Simulation summary

TASK on r²SCAN geometries run on SiGe (F-43m) with a substitutional manganese concentration of 1.5×10²¹ cm⁻³ (6.25% of the silicon sublattice), ordered-alloy model without spin-orbit coupling, periodic arrangement of neutral dopant atoms, undoped bulk r2SCAN cell dimensions (remark: not checked against measurements; its carriers are neither clearly free nor bound; the valence band edge is ill-defined) finished: calculated ⟨E⟩ − Ev of the majority-spin impurity band in the bandgap = 0.18 eV, calculated low-energy edge of the spin-majority impurity band (IB) in the forbidden gap, measured from the VB top = -0.20 eV, calculated energy above Ev of the top of the majority-spin impurity band in the band gap = 0.76 eV, electron filling of the in-gap majority-spin dopant band = 10 %, dopant (Mn) contribution to the spin-majority defect band in the gap = 20 %, weight on the first coordination shell of Mn of the majority-spin impurity band (IB) within the bandgap = 35 %
RPBE on rescaled r²SCAN geometries run on an extra Br atom in amorphous TaN, mean over cells, without zero-point energy (remark: not checked against measurements; a saddle's energy may be too low, if the glass itself settled; a site's energy may be too low, if the glass itself settled; a most stable site has a host atom moved to another place, and a lower one may have been missed; a cell of the glass isn't fully settled; the settled glass's own saddles weren't calculated, which makes the barrier unsure; for H in metallic glasses such barriers are mostly above the measured ones; a learned potential made the glass) finished: diffusion activation energy ED = 4.91 eV
r²SCAN+rVV10 run on bare Ag(111), band of the symmetric Si-C stretch of CH3 bonded to Si (one mode per cell) at the reacting site after the step SiMe3(NMe2) → SiMe3* + NMe2*, 1.2 nm² cell (remark: not checked against measurements; the product may have lower forms) finished: IR band intensity per simulation cell (electric field along the surface normal) = 9.3 km/mol
DFT (r2SCAN) run on Ta₂C (P-3m1, No. 164), O bound to the C vacancy, O adjacent to 6 Ta (remark: rough, from a coarse k-mesh) finished: defect relaxation volume = -0.7 Å3
rev-vdW-DF2 run on CH₃OH* → CH₃O* + H* on Ir(111) already carrying 7.8 × 10¹⁴ Cl adatoms/cm², surface cell area 1.03 nm² (remark: this method missed its lab check on clean surfaces' barriers; the layer rearranges into a higher form than its reference, and a lower one may exist; the search may have missed a lower arrangement of the layer) finished: intrinsic activation energy of the surface step, from the adsorbed reactant = 1.40 eV, reverse activation barrier from the separately adsorbed products = 0.39 eV, transition-state energy referenced to the vapor-phase reactant = 0.80 eV, ΔETS relative to the clean surface (gas-phase reference for both) = 0.80 eV
rev-vdW-DF2 run on clean (0001) surface of ruthenium, band of the rock of CH2 bonded to C and three Ru (one mode per cell) at the reacting site after the step ZnEt2 → ZnEt* + Et*, cell area 1.0 nm² (remark: not checked against measurements; the product may have lower forms) finished: IR band intensity per simulation cell (electric field along the surface normal) = 0.0 km/mol
harmonic transition-state theory on optB88-vdW//rev-vdW-DF2 run on TiBr₄* → TiBr₃* + Br* on H-precovered, Al-terminated Al₃Ti(110) (17.1 H/nm²), surface cell area 1.4 nm² (remark: the same calculation in rev-vdW-DF2 missed its lab check on clean surfaces' barriers; the layer rearranges into a higher form than its reference, and a lower one may exist; the search may have missed a lower arrangement of the layer; may be too fast, as any rise to the separated fragments isn't counted) finished: log10(kf/s⁻¹) at 200 °C = 6.3, log10(kf/s⁻¹) at 300 °C = 7.4, log10(kf/s⁻¹) at 400 °C = 8.2
hybrid DFT (HSE06) run on AlN, (Be_Al–Hf_Al) defect complex, most stable configuration of each charge state (remark: not checked against measurements) finished: lowest principal elastic dipole moment at charge -1 and EF = Ev (positive sign: defect expands the lattice) = -2.7 eV, median eigenvalue of Pij for q = -1 and EF = Ev (positive = lattice expansion) = 11.2 eV, largest principal elastic dipole component, q = -1, Fermi level referenced to and set at the VBM (positive sign for lattice dilation) = 12.6 eV